Simulation summary

- non-crystalline SiO₂ of normal mass density from a bond-switching simulation, reaction Si-O + H2 → Si-H + H-O of one molecule with one Si-O bond, at one 1.64 Å bond picked for a low transition state, with the attacked Si bonded to 4 O, and the leaving O to 2 Si at an angle of 129° to the bond: r2SCAN+rVV10 (remark: this method missed its lab check on reaction energies; the glass is a bond-switching model) energy of the product minus that of the free molecule plus the empty glass 1.16 eV
- the reaction CH2CHCC* → CHCHCC* + H* on Si/Ti-terminated C54-TiSi2(131) (axes a < b < c): rev-vdW-DF2 (remark: not checked against measurements) ΔEr (each adsorbed species calculated separately) 0.20 eV
- otherwise H-covered Ge(001)-2×1, reaction SiCl3* + H* → SiCl2* + HCl(g) (elimination from an adsorbed fragment; the group's Cl leaves with the other site's H, and its Si atom bonds to that site) at the two atoms of one dimer (Ge-SiCl3 and Ge-H), 2.56 nm² cell: rev-vdW-DF2//r2SCAN+rVV10 (remark: not checked against measurements) E_rxn to fully separated products 1.94 eV, reaction energy ΔE before by-product desorption, products adsorbed 1.70 eV, ΔE_des of the gaseous product 0.24 eV
- otherwise H-passivated 4H-SiC(0001̄) surface with bilayer-high steps, reaction BH2* → BH* + H* (decomposition of an adsorbed fragment; the group's H moves to a surface Si atom that is two bonds from its site) at two neighbouring atoms of a step's edge (Si-BH2 and bare Si), 2.62 nm² cell: rev-vdW-DF2//r2SCAN+rVV10 (remark: not checked against measurements) ΔE_rxn 0.58 eV
- cyclo[CCHCHCHCH]* + * → cyclo[CCCHCHCH]* + H* on Ti₅Si₃(0001) (Si/Ti-terminated): r2SCAN+rVV10//rev-vdW-DF2 (remark: not checked against measurements; run without spin, with rev-vdW-DF2's change with spin added; the program warned about an electronic state) ΔEr (each adsorbed species calculated separately) -1.73 eV
- La₂O₃ (0001) (hexagonal, hydroxylated, 10.0 OH/nm²), reaction OH* + HCOOH → O2CH* + H2O (surface group's replacement), 1.20 nm² cell: HSE06-D3(BJ)//r2SCAN+rVV10 (remark: not checked against measurements; the product isn't quite the equation's) reaction energy after desorption of the gaseous product, relative to the separated reactants -0.93 eV, energy change from separated reactants to products still adsorbed on the surface -1.33 eV, ΔE_des of the gaseous product 0.40 eV
- pristine GaN(101̄0), etch step F2(g) → 2 F (each on 1 Ga) (F2 breaking its F-F bond), 0.99 nm² cell: HSE06-D3(BJ)//r2SCAN+rVV10 (remark: not checked against measurements) E(product) − E(separated reactants) -5.62 eV
- HCOOH* → COOH* + H* on Mo(110) precovered with 1.7 (CH₃)₃CN/nm², 1.75 nm² cell: rev-vdW-DF2 (remark: not checked against measurements) ΔEr (each adsorbed species calculated separately) -0.54 eV
- elementary step *Si₂Cl₆ → *SiCl₂SiCl₃ + *Cl on tetragonal-phase MoSi₂(110) with mixed Mo/Si termination: optB88-vdW//rev-vdW-DF2 (remark: not checked against measurements) ΔEr (each adsorbed species calculated separately) -0.93 eV
- fluorinated wurtzite ZnO(10-10), with 11.9 F per nm², ligand transfer F* + BI3 → I* + BFI2, which hands I to a top Zn atom (originally bonded to 4 F and 1 O), 1.34 nm² cell: ωB97M-V//r2SCAN+rVV10 (remark: not checked against measurements; the product has a lower form; the surface is metastable, as it has a lower form) ΔEr from isolated reactants to desorbed products -0.84 eV, energy change on desorption of the gaseous product 0.79 eV
- bond scission of adsorbed Al(CH₃)₂Cl₂ that gives Al(CH₃)Cl₂* and CH₃* on the Al-terminated (101̄1) surface of Ni₂Al₃: RPBE//rev-vdW-DF2 (remark: this method puts whole depositions too far uphill) ΔEr (each adsorbed species calculated separately) -0.71 eV
- the reaction cyclo[CH(SiI2)CHCHCHCH]* → cyclo[CH(SiI)CHCHCHCH]* + I* on Si-terminated HfSi(210) (axes b < c < a): rev-vdW-DF2 (remark: not checked against measurements) ΔEr (each adsorbed species calculated separately) -0.19 eV
- surface reaction AlCl₂* + CuI* → AlCl₂I* + Cu* on an Al/Cu-terminated θ-CuAl₂(101) slab: rev-vdW-DF2 (remark: this method puts whole depositions too far uphill) ΔEr (each adsorbed species calculated separately) 0.03 eV
- Cl elimination from adsorbed SiH₂Cl₂ to adsorbed SiH₂Cl on Si-terminated PtSi(011) (lattice axes b < a < c) carrying 17.7 Pt/nm², 1.58 nm² cell: optB88-vdW//rev-vdW-DF2 (remark: not checked against measurements; an adsorbed state may be short-lived; it may split as it lands) ΔEr (each adsorbed species calculated separately) -0.70 eV
- amorphous Nb₂O₅ network, reaction Nb-O + CH3OH → Nb-OCH3 + H-O of one molecule with one Nb-O bond, at one 2.05 Å bond picked as typical, with the attacked Nb bonded to 7 O, and the leaving O to 2 Nb at an angle of 110° to the bond: rev-vdW-DF2 on r2SCAN+rVV10 geometries (remark: the same calculation in r2SCAN+rVV10 missed its lab check on reaction energies; a learned potential made the glass; other bonds change too; the search is unsure in glasses with a metal; the attacked bond doesn't fully break) energy of the product minus that of the free molecule plus the empty glass 0.26 eV
- Si₂H₆* + F* → SiH₃SiH₂* + HF* on TaSi₂(101̄2) (Si termination, precovered with 15.7 F per nm²), 1.53 nm² cell: rev-vdW-DF2 (remark: not checked against measurements; the surface itself rearranges; the layer rearranges into a lower form than its reference; it may split as it lands; the layer rearranges into a higher form than its reference, and a lower one may exist; an adsorbed state may be short-lived; the layer has a lower arrangement that the search missed; the search may have missed a lower arrangement of the layer; may include a further rebuilding of the surface) ΔEr (each adsorbed species calculated separately) 1.37 eV
- phosphosilicate glass with one P to eight Si (modelled as Si32P4O74), reaction P-O + HBr → P-Br + H-O of one molecule with one P-O bond, at one 1.56 Å bond picked as typical, with the attacked P bonded to 4 O, and the leaving O to 1 P and 1 Si at an angle of 127° to the bond: PBE0-D3(BJ) on r2SCAN+rVV10 geometries (remark: the same calculation in r2SCAN+rVV10 missed its lab check on reaction energies; the glass is a bond-switching model) energy of the product minus that of the free molecule plus the empty glass 0.64 eV
- Al(C₂H₅)I* dissociating to AlI* + C₂H₅* on Al/Cu-terminated η2 CuAl(001) in the b < c < a axis convention: optB88-vdW//rev-vdW-DF2 (remark: this method puts whole depositions too far uphill) ΔEr (each adsorbed species calculated separately) -0.15 eV
- amorphous Al₃O₃N network, reaction Al-N + H2 → Al-H + H-N of one molecule with one Al-N bond, at one 1.92 Å bond picked for a low transition state, with the attacked Al bonded to 1 O and 3 N, and the leaving N to 4 Al at angles of 101°, 106° and 133° to the bond: r2SCAN+rVV10 (remark: this method missed its lab check on reaction energies; a learned potential made the glass; other bonds change too; the search is unsure in glasses with a metal) energy of the product minus that of the free molecule plus the empty glass 0.49 eV
- decomposition of chemisorbed or physisorbed CH₃N(CH₂)CH₂CH₂N to surface-bound CH₂N(CH₂)CH₂CH₂N and H on Co/Si-terminated CoSi₂(110): RPBE//rev-vdW-DF2 (remark: not checked against measurements) ΔEr (each adsorbed species calculated separately) 0.44 eV
- the reaction Ta(CH3O)5(NH)* → Ta(CH3O)4(NH)* + CH3O* on N-terminated ε-TaN(10-11): r2SCAN+rVV10//rev-vdW-DF2 (remark: this method puts whole depositions too far uphill) ΔEr (each adsorbed species calculated separately) -1.38 eV
- elementary step CF₃CHO* + * → CF₃CO* + H* on Rh(100): rev-vdW-DF2 (remark: not checked against measurements) ΔEr (each adsorbed species calculated separately) -0.66 eV
- the reaction AlHCl* → AlH* + Cl* on Al-terminated NiAl(100): optB88-vdW//rev-vdW-DF2 (remark: this method puts whole depositions too far uphill) ΔEr (each adsorbed species calculated separately) -0.36 eV
- elementary step SiCH₃* + * → CH₃* + Si* on Pt(111): rev-vdW-DF2 (remark: not checked against measurements) ΔEr (each adsorbed species calculated separately) 0.67 eV